- δ′-NTi$_{2}$: optB86b-vdW density of electronic states g(E) within roughly 0.2 eV on either side of the Fermi level 0.438 states/eV per atom
- Ag2In3 (P-3m1), (10-10) surface, 8.3 Å film: GGA-PBE mean nearest-neighbor separation 2.862 Å, film thickness (nucleus to nucleus) 6.697 Å, closest atom–atom distance 2.841 Å
- InGa2Al2As5 (I-4m2): GGA-PBEsol reciprocal of the direction-averaged inverse hole effective mass 0.117 m_e, isotropic shear modulus μ (Hill approximation) 37.38 GPa, VRH Young's modulus 94.66 GPa, stiffness matrix element C11 124.8 GPa, stiffness matrix element C12 26.96 GPa
- MnBi2Te4, Sn substituting for Bi in a sheet, 25% Sn: PBEsol+U (remark: doubtful: the moment doesn't fit the electron count, so bands are partly filled on this k-mesh) total magnetic moment per cell 9.774 Bohr magnetons, largest atomic spin magnetic moment 4.509 Bohr magnetons
- monoclinic C$_{5}$Mo$_{4}$Ti$_{4}$ (No. 8): GGA-PBE density of electronic states g(E) within roughly 0.4 eV on either side of the Fermi level 0.526 states/eV per atom
- NiAs-type NiSe, Fe$_{\mathrm{Ni}}$, 1-in-16 replacement: DFT-LDA (remark: doubtful) density of electronic states g(E) within roughly 0.4 eV on either side of the Fermi level 0.707 states/eV per atom
- monoclinic Al$_{3}$As$_{2}$P (No. 9): GGA-PBEsol formation enthalpy -0.5 eV/atom
- monoclinic Pd$_{2}$Pt$_{3}$ (No. 12), (100) slab, thickness t = 12.0 Å: GGA-PBEsol vacuum work function 5.3 eV